Computed values

Zn$_5$SSe$_2$Te$_2$ [Cm] by Stillinger-Weber (force field) => compression modulus 82 GPa